Within r2SCAN+rVV10, a 2D sheet of ScGe2SbS5 (bilayer, 180° twist, S on top of S) is found to have a unit-cell edge length a of 3.801 Å, a mean distance to the closest neighbouring atom of 2.625 Å, a geometric thickness (center to center of the outermost atoms) of 28.41 Å and an interlayer separation d (center to center) of 16.01 Å.
Within PBE+D3(BJ), a sheet of InSe (two layers, parallel, Se over a hollow) is found to have a unit-cell edge length a of 4.024 Å, a mean distance to the closest neighbouring atom of 2.659 Å, a geometric thickness (center to center of the outermost atoms) of 13.70 Å and an interlayer separation d (center to center) of 8.320 Å.
Within PBE+D3(BJ), a 2D sheet of TiS2 is found to have a unit-cell edge length a of 3.369 Å, a mean distance to the closest neighbouring atom of 2.417 Å and a geometric thickness (center to center of the outermost atoms) of 2.869 Å.
A sheet of Ga2TeSe (two layers, parallel, Te over Ga) was studied in PBE+D3(BJ), where its unit-cell edge length a equals 3.935 Å, its mean distance to the closest neighbouring atom equals 2.518 Å, its geometric thickness (center to center of the outermost atoms) equals 13.04 Å and its interlayer separation d (center to center) equals 8.129 Å.
Within DFT (PBE), B2 KCl is found to have a unit-cell edge length a of 3.818 Å, a density of 2.224 g/cm³, a mean distance to the closest neighbouring atom of 3.306 Å and a mean separation ⟨d⟩ between potassium and its 8 closest neighbors of 3.306 Å. Experimentally, KCl (sylvine, Fm-3m) has a density of 1984 kg/m³.
Within PBE+D3(BJ), a 2D sheet of SnS2 (bilayer, 180° twist, S on top of S) is found to have a unit-cell edge length a of 3.654 Å, a mean distance to the closest neighbouring atom of 2.579 Å, a geometric thickness (center to center of the outermost atoms) of 9.581 Å and an interlayer separation d (center to center) of 6.613 Å.
Within DFT (PBE), triclinic CoCuAs4 (P-1, triclinic) is found to have a unit-cell edge length a of 3.600 Å, a cell length b of 5.171 Å, a cell length c of 6.056 Å, a density of 6.594 g/cm³, a mean distance to the closest neighbouring atom of 2.353 Å and a mean separation ⟨d⟩ between arsenic and its 4 closest neighbors of 2.435 Å.
tetragonal Ti4CN (I-4m2, tetragonal) was studied in DFT (PBEsol), where its unit-cell edge length a equals 4.159 Å, its cell length c equals 8.804 Å, its density equals 4.744 g/cm³, its mean distance to the closest neighbouring atom equals 2.057 Å and its mean separation ⟨d⟩ between titanium and its 3 closest neighbors equals 2.075 Å.
Within PBE+D3(BJ), a 2D sheet of HfSeTe (bilayer, parallel stacking, Te over Se) is found to have a unit-cell edge length a of 3.808 Å, a mean distance to the closest neighbouring atom of 2.737 Å, a geometric thickness (center to center of the outermost atoms) of 10.42 Å and an interlayer separation d (center to center) of 7.040 Å.
Within PBE+D3(BJ), a 2D sheet of InGaS2 is found to have a unit-cell edge length a of 3.725 Å, a mean distance to the closest neighbouring atom of 2.448 Å and a geometric thickness (center to center of the outermost atoms) of 4.951 Å.
rhombohedral InAlAs2 (R3m, rhombohedral) was studied in DFT (PBE), where its unit-cell edge length a equals 4.210 Å, its cell length c equals 20.66 Å, its density equals 4.582 g/cm³, its mean distance to the closest neighbouring atom equals 2.528 Å and its mean separation ⟨d⟩ between arsenic and its 4 closest neighbors equals 2.581 Å.
A 2D sheet of WSTe (bilayer, parallel stacking, S over Te) was studied in PBE+D3(BJ), where its unit-cell edge length a equals 3.320 Å, its mean distance to the closest neighbouring atom equals 2.523 Å, its geometric thickness (center to center of the outermost atoms) equals 10.49 Å and its interlayer separation d (center to center) equals 7.087 Å.